According to PBE0, Hg2Zn5S4Se3 (Cm, #8) has a calculated largest spacing between adjacent energy levels near the Fermi level of 1.463 eV and a calculated energy separation between the highest filled and lowest empty states of 1.463 eV.
At the r2SCAN0 level, the magnesium zinc cadmium selenide Mg2Zn5CdSe8 (P1, #1) (close pair) shows a calculated largest spacing between adjacent energy levels near the Fermi level of 3.456 eV and a calculated energy separation between the highest filled and lowest empty states of 3.456 eV.
At the HSE06 level, Sr substituting for Ca in titanite-type CaGe2O5 (C2/c) (1 in 4) shows a calculated largest spacing between adjacent energy levels near the Fermi level of 4.561 eV and a calculated energy separation between the highest filled and lowest empty states of 4.561 eV.
According to PBE0, a Ca-on-Ta substitution in barium lanthanum tantalum oxide Ba2LaTaO6 (R-3, #148) (1 in 4) has a calculated largest spacing between adjacent energy levels near the Fermi level of 3.394 eV, a calculated energy separation between the highest filled and lowest empty states of 1.813 eV, a net μ_spin per cell of 3 μB and a maximum atom-resolved spin moment of 0.454 μB.